Computed values

vdW-DF-cx predicts that the (001) monoclinic RhAs2 surface (P21/c) (5.6 Å thick film) has a work function of 4.84 eV.